amorphous ZrAlO (atomic ratio Zr:Al:O = 18.2:18.2:63.6), Cr dopant on an Al site (CrAl), averaged over sites by HSE (remark: this method failed its lab check; a learned potential made the glass) -> U_eff (q = +1) 0.96 eV, U_eff (q = 0) 2.09 eV
amorphous Si3N4, Co dopant on a Si site (CoSi), averaged over sites by HSE (remark: this method failed its lab check in oxides; a learned potential made the glass) -> U_eff (q = -2) 2.51 eV
amorphous GaO (atomic ratio Ga:O = 40:60), interstitial Ag (Ag_i), averaged over sites by HSE (remark: this method failed its lab check; a learned potential made the glass; only 2 of 6 sites gave a value) -> U_eff (q = +2) 0.40 eV
amorphous LaSiO (atomic ratio La:Si:O = 18.2:18.2:63.6), Ni dopant on a Si site (NiSi), averaged over sites by HSE (remark: this method failed its lab check; a learned potential made the glass) -> U_eff (q = -2) 2.21 eV
amorphous SiNO (atomic ratio Si:N:O = 36.4:18.2:45.5), C dopant on a N site (CN), averaged over sites by HSE (remark: this method failed its lab check in oxides; a learned potential made the glass; HSE06 spreads holes too much in silica) -> U_eff (q = 0) 2.14 eV
amorphous HfSiO (atomic ratio Hf:Si:O = 16.7:16.7:66.7), Ni dopant on a Hf site (NiHf), averaged over sites by HSE (remark: this method failed its lab check; a learned potential made the glass) -> U_eff (q = -2) 3.19 eV
amorphous GeO (atomic ratio Ge:O = 33.3:66.7), C dopant on an O site (CO), averaged over sites by HSE (remark: this method failed its lab check; a learned potential made the glass; only 2 of 6 sites gave a value) -> U_eff (q = 0) -0.93 eV
amorphous ZnSnO (atomic ratio Zn:Sn:O = 20:20:60), Mn dopant on a Sn site (MnSn), averaged over sites by HSE (remark: this method failed its lab check; a learned potential made the glass; only 3 of 6 sites gave a value) -> U_eff (q = 0) 0.81 eV
amorphous SiO (atomic ratio Si:O = 33.3:66.7), Ni dopant on a Si site (NiSi), averaged over sites by HSE (remark: this method failed its lab check; a learned potential made the glass; HSE06 spreads holes too much in silica; only 1 of 6 sites gave a value) -> U_eff (q = 0) 1.55 eV
amorphous HfO2, Fe on Hf's site, mean over sites by HSE (remark: this method failed its lab check; a learned potential made the glass) -> U_eff (q = -1) 2.19 eV, U_eff (q = -2) 2.17 eV
amorphous HfSiNO (atomic ratio Hf:Si:N:O = 18.2:18.2:18.2:45.5), Se dopant on an O site (SeO), averaged over sites by HSE (remark: this method failed its lab check in oxides; a learned potential made the glass; only 2 of 6 sites gave a value) -> U_eff (q = 0) 3.32 eV